Computed values

Within rev-vdW-DF2//r²SCAN+rVV10, the reaction O-H* + HfCp(OMe)3 → O-Hf(C5H5)(OMe)2* + MeOH (HfCp(OMe)3 = (cyclopentadienyl)trimethoxohafnium) at a full inhibitor layer of acetic acid (bound by AcOH + OH* → C2H3O2* + H2O; 6.7 per nm²), less one molecule per cell, on a-HfO2 slab with 6.7 surface OH per nm² (1.19 nm² periodic slab model) (remark: not checked against measurements; one patch of a glass that a learned potential made; other bonds change too) is found to have a reaction energy between isolated reactants and isolated products of 0.22 eV.